Sr₂PtCd₃Ga₄ [P4̄m2, #115]; DFT (PBEsol); formation energy: -0.4 eV/atom
MnFe₂PdPt₂ [P4mm, #99]; DFT (PBEsol) (remark: not the ground state); formation energy: -0.1 eV/atom
NbNi₇ [Fm3̄m, #225]; DFT (PBEsol); formation energy: -0.1 eV/atom
Nb4TiSe8Te2 [P3m1]; LAK (remark: doubtful: it includes the strain energy of another functional's geometry); formation energy: -0.8 eV/atom
La₂Rh₄CoAs₃ [P4̄m2, #115]; r2SCAN meta-GGA; formation energy: -0.9 eV/atom
LiP3O8 [C2/m]; TPSS; formation energy: -2.0 eV/atom
Ru₂Ga₂Ge [P3̄m1, #164]; r2SCAN meta-GGA; formation energy: -0.2 eV/atom
Cs₆RbKHg₄P₄ [Cm, #8]; PET-OMAD-S (machine-learned potential) (remark: doubtful: it relaxed to a cell whose proportions differ from the given one's by over 8%); formation energy: -0.2 eV/atom
SnC₂N₂O₂ [P1̄, #2]; rev-vdW-DF2; formation energy: -0.6 eV/atom
CdZn₂O₃ [I4̄m2, #119]; MACE-MPA-0 (machine-learned potential); formation energy: -1.4 eV/atom
Ba3Mn2O3S4 [P63]; r2SCAN+rVV10 (remark: doubtful: it includes the strain energy of another functional's geometry); formation energy: -2.1 eV/atom
LuHfNi₂Ga₄ [Amm2, #38]; WC (remark: doubtful: it includes the strain energy of another functional's geometry); formation energy: -0.6 eV/atom
CoPtGeSi₃ [R3m, #160]; r2SCAN-L; formation energy: -0.3 eV/atom
SrCa₄MgS₆ [C2/m, #12]; MS-PBEl (remark: doubtful: it includes the strain energy of another functional's geometry); formation energy: -2.0 eV/atom
Bi2LaInO6 [R3]; HSE06 hybrid DFT; formation energy: -1.8 eV/atom
cubic PbVO₃ [Pm3̄m, #221]; SCAN (remark: doubtful: it includes the strain energy of another functional's geometry); formation energy: -2.1 eV/atom
TaMo₃Se₇Te [P3m1, #156]; rev-vdW-DF2; formation energy: -0.6 eV/atom
BaIrGeO₆ [P312, #149]; HSE06 hybrid DFT (remark: doubtful: it includes the strain energy of another functional's geometry); formation energy: -1.5 eV/atom
Hf₂Sn [I4/mcm, #140]; SCAN (remark: doubtful: it includes the strain energy of another functional's geometry); formation energy: -0.3 eV/atom
LuTaN₂O [P2₁/c, #14]; DFT (PBEsol); formation energy: -2.0 eV/atom
Pb₄Hg₂S₅Se [P3m1, #156]; DFT (PBEsol); formation energy: -0.3 eV/atom
Ti₂Fe₂Rh₂SiAl [P4̄m2, #115]; AM05 (remark: doubtful: it includes the strain energy of another functional's geometry); formation energy: -0.8 eV/atom
Sc₆Bi₄SeS [C2, #5]; DFT (PBEsol); formation energy: -1.0 eV/atom
Ag₃Sn₂ [C2/m, #12]; MACE-MPA-0 (machine-learned potential) (remark: doubtful); formation energy: 0.1 eV/atom
ZrMoGe₄ [F222, #22]; DFT (PBEsol); formation energy: -0.4 eV/atom
In3P2As [P-4m2], P-4m2 order with 22% unlike pairs; HSE06 hybrid DFT; formation energy: -0.3 eV/atom
Ta₃Al₄ [Immm, #71]; r2SCAN meta-GGA; formation energy: -0.2 eV/atom
KSnTe2 [I4/mcm]; optB86b-vdW (remark: doubtful: it includes the strain energy of another functional's geometry); formation energy: -0.6 eV/atom
Hf₄SnS₁₀ [C2/m, #12]; rev-vdW-DF2; formation energy: -1.5 eV/atom
InCuAl₂O₄ [P6̄m2, #187]; DFT (PBEsol); formation energy: -2.2 eV/atom
strontium molybdate(VI) [I4₁/amd, #141]; LAK; formation energy: -2.9 eV/atom; vs measured: SrMoO4 (I41/a): formation enthalpy -370 kcal/mol, or -2.67 eV/atom (298 K)
C7H5BrO2 [P21]; DFT-LDA (remark: doubtful: it includes the strain energy of another functional's geometry); formation energy: -0.3 eV/atom